Computed values

[PBEsol] trigonal NiRhAl2 [P3m1]: volume = 13 Å³/atom